{"formula": "Ta(NtBu)(NEt2)3 adsorbed on bare W(110)", "case": "not dissociated, surface concentration 0.67E14 cm-2", "xc": "vdW-DF2", "length of the shortest adsorbate-to-surface Ta-W bond [angstrom]": 3.11}